DFT results

HgAu2GeSe3S (Cm) / HSE06+D3 / total magnetic moment per atom: 0.0 Bohr magnetons per atom
CdAlAsSe (R3m) / derived from a search for surface states (r2SCAN) / fraction of the bulk semilocal band gap retained at the surface: 100 %
HfTi₄N₆(101̄) surface (C2/m) / DFT (r2SCAN) / E_vac − EF: 3.2 eV
L10 TiGa(101) surface / DFT (r2SCAN) / E_vac − EF: 4.4 eV
Ta₃B₂(001) surface (P4/mbm) / DFT-PBEsol / E_surf: 3.9 J m-2
La₆Pb₃N₂ (I4/mmm) / hybrid DFT (HSE06) / computed bandgap: 0.0 eV
LiTi₄N₄(100) surface (I4/m) / DFT (r2SCAN) / E_surf: 1.6 J m-2
Ca₄MgN (Cmcm) / optB86b-vdW / theoretical density: 1.99 g/cm3 / energy above the lowest-energy combination of other phases: 46 meV per atom / density of states at the Fermi level: 0.77 per eV per atom
L12 Pt₃Sn / DFT (LDA) / rigidity modulus: 69 GPa / modulus of elasticity: 190 GPa
CaGd₂O₄ (Pnma) / DFT (r2SCAN) / formation energy from the elements: -3.5 eV atom⁻¹
Mn₂AgZn₉ (P4/mmm) / DFT (r2SCAN) / total magnetic moment per atom: 0.0 Bohr magnetons per atom
Ta3Co (Pm-3n), (111) surface / DFT (r2SCAN) / E_vac − EF: 3.9 eV
HgTe (P3221) / hybrid DFT (HSE06) / computed bandgap: 0.9 eV [experiment: HgTe (F-43m): band gap 0.0 eV (300 K)]
HfZr3C2 (P-3m1), no spin / DFT (r2SCAN) / atomic volume: 17 Å3/atom
InGaTe(011̄1) surface (P3m1) / DFT (r2SCAN) / E_surf: 0.2 J m-2
Pb₁₆Ti₁₅VO₄₈ (I4/mmm) / r2SCANh / theoretical density: 8.32 g/cm3 / energy above the lowest-energy combination of other phases: 34 meV per atom
HfTaC₂ (R3̄m) / DFT (r2SCAN) / theoretical density: 13.57 g/cm3 / energy above the lowest-energy combination of other phases: -15 meV per atom / density of states at the Fermi level: 0.27 per eV per atom [experiment: Ta0.5Hf0.5C (alloy, rock salt, Fm-3m): density 13.6 g/cm³ (X-ray diffraction)]
RuAsTe (P2₁/c) / r2SCANh / computed bandgap: 1.6 eV
CaZn₂N₂(0001) surface (P3̄m1) / r2SCAN+rVV10 (remark: about 0.6 eV less on a face of like energy) / electron affinity (semilocal DFT): 2.77 eV / ionisation energy I at the semilocal level: 4.03 eV
Mg₂In₂Te₅(0001) surface (P3̄m1) / r2SCAN+rVV10 / VBM depth below vacuum: 4.9 eV
γ-Fe₂WO₆, double counting: following, kelvin: 600 / PBEsol+DMFT at 600 K / relative DMFT spectral weight of the magnetic ions at the poorer gap edge (taken as 0 for no gap or a gap set by a wide band): 4 %
Mn₃FeGe₂ (Ibam) / DFT (r2SCAN) / K0: 94 GPa
BaZn₂O₃ (Immm) / hybrid DFT (HSE06) / computed bandgap: 3.2 eV
Ti₄NiAl₁₁ (P4mm) / DFT (r2SCAN) / rigidity modulus: 89 GPa / modulus of elasticity: 215 GPa